| Formula | Functional | Shear modulus [GPa] | E [GPa] | measured |
|---|---|---|---|---|
| B1 FK | r2SCAN meta-GGA | 18 | 47 | shear modulus 16.88 GPa (rock salt, 298 K, Hill average of single-crystal constants, ultrasonic pulse), Young's modulus 41 GPa |